First-principles data

According to AM05, rock-salt scandium nitride (-1.5% isotropic strain within the (110) plane) has a density of states within about 0.2 eV of the Fermi level of 0.030 states/eV per atom.